Calculated properties

1. RbAuO₂ (space group C2/m): r2SCAN meta-GGA mean electron mass 0.95 electron masses
2. Hf₂TiCN₂ (space group I4/mmm), using the Hf₂ZrCN₂ cell parameters: r2SCAN meta-GGA resistivity times mean free path, ρλ (along c) 24.41 10⁻¹⁶ Ω m²
3. LaCuGa₂Al₄ (space group P4/mmm): PET-MAD-S 1.6 (machine-learned potential) volume 18.3 Å³ per atom
4. r-BN (space group R3m), at 2 gigapascals: HSE06+BSE binding energy of the lowest direct exciton 0.776 eV, energy of the lowest bright exciton 5.258 eV, refractive index at 589 nm with excitons 2.224 [measured: BN (hBN, P63/mmc) at ambient pressure: exciton binding energy = 149 meV (single crystal, optical absorption and cathodoluminescence); BN (zincblende, F-43m) at ambient pressure: refractive index = 2.1 (300 K)]